Computed values

1. Cs2MgCd2Te4 (C2/m): r2SCAN+rVV10 average Cs Bader charge 0.76 e, average Mg Bader charge 1.63 e, average Cd Bader charge 0.55 e, average Te Bader charge -1.06 e